Simulation summary

hexagonal lanthanum(III) oxide (P-3m1), vanadium atom occupying a lanthanum lattice site, spin-polarized, total moment 2 μB at charge state 0 and 3 μB at charge state -1; HISS (remark: one vibration describes it poorly; from an extrapolated curve; such barriers missed their lab check, and real ones can be far lower); classical capture barrier from the configuration-coordinate curves (electron capture at charge 0) 0.10 eV; Marcus capture barrier (electron capture at charge 0) 0.10 eV
zinc blende gallium monophosphide, rhodium atom occupying a gallium lattice site, spin-polarized, total moment 3 μB at charge state -1 and 2 μB at charge state -2; DD-r²SCAN (remark: from an extrapolated curve; such barriers missed their lab check, and real ones can be far lower); classical capture barrier from the configuration-coordinate curves (electron capture at charge -1) 0.15 eV
monoclinic zirconium oxide (P21/c), strontium atom occupying a zirconium lattice site, total spin moment of 2 μB in the +2 charge state and 1 μB in the +1 charge state, with a metastable structure in the +1 charge state; HSE06 hybrid DFT (remark: the same atoms are lower as another defect; from an extrapolated curve; such barriers missed their lab check, and real ones can be far lower); classical capture barrier from the configuration-coordinate curves (electron capture at charge +2) 2.09 eV
zinc-blende CdTe (F-43m), Re on Cd's site, net spin 4 μB at charge +1 and 5 μB at charge 0, in a metastable form at charge +1; HISS (remark: from an extrapolated curve; such barriers missed their lab check, and real ones can be far lower); classical capture barrier from the configuration-coordinate curves (hole capture at charge 0) 0.06 eV
indium gallium zinc oxide (P2/m), nitrogen-magnesium pair (N_O–Mg_Zn), cation-ordered model, O sublattice site surrounded by 2 Ga + 2 Zn at 2.03 Å on average, spin moment 1 μB at charge +2 and 0 μB at charge +1, higher-energy local minimum at charge +2; HSE06 hybrid DFT (remark: one charge is never the lowest (negative U); the pair isn't bound at some charges; such barriers missed their lab check, and real ones can be far lower); classical capture barrier from the configuration-coordinate curves (electron capture at charge +2) 0.04 eV; Marcus capture barrier (electron capture at charge +2) 0.05 eV; classical capture barrier from the configuration-coordinate curves (hole capture at charge +1) 0.03 eV; Marcus capture barrier (hole capture at charge +1) 0.03 eV
wurtzite gallium mononitride (P63mc), manganese-germanium pair (Mn_Ga–Ge_Ga), spin-polarized, total moment 4 μB at charge state +1 and 5 μB at charge state 0; HSE06 hybrid DFT (remark: from an extrapolated curve; such barriers missed their lab check, and real ones can be far lower); classical capture barrier from the configuration-coordinate curves (hole capture at charge 0) 0.14 eV
c-elemental silicon, gallium-gold pair (Ga_Si–Au_Si), spin-polarized, total moment 1 μB at charge state -1 and 0 μB at charge state -2; DD-r²SCAN (remark: such barriers missed their lab check, and real ones can be far lower); classical capture barrier from the configuration-coordinate curves (electron capture at charge -1) 0.02 eV; Marcus capture barrier (electron capture at charge -1) 0.02 eV; Marcus capture barrier (hole capture at charge -2) 1.82 eV
cubic Y2O3 (Ia-3), Sb on Y's site, on the Y site with 6 O neighbours at a mean 2.28 Å, net spin 0 μB at charge 0 and 1 μB at charge -1, in a metastable form at charge -1; r2SCAN meta-GGA (remark: one charge is never the lowest (negative U); from an extrapolated curve; such barriers missed their lab check, and real ones can be far lower); classical capture barrier from the configuration-coordinate curves (electron capture at charge 0) 0.21 eV; Marcus capture barrier (electron capture at charge 0) 0.18 eV